Simulation summary

| Compound | Functional | Remark | Result |
|---|---|---|---|
| single Ru adatom on Cu(111) with Ni in a quarter of its top layer | transition-state theory on r2SCAN+rVV10 | not checked against measurements; the added element's arrangement is assumed | jump rate per path along the easiest diffusion direction at 25 °C 350 s⁻¹; jump rate per path along the easiest diffusion direction at 100 °C 32000 s⁻¹; jump rate per path along the easiest diffusion direction at 250 °C 5.5e+06 s⁻¹; jump rate per path along the easiest diffusion direction at 400 °C 9.4e+07 s⁻¹ |
| the gas-phase dissociative electron attachment e⁻ + MoF → Mo⁻ + F | PBE0-D3(BJ)//ωB97X-D3(BJ) | not checked against measurements | 0 K thermochemical threshold energy 4.32 eV |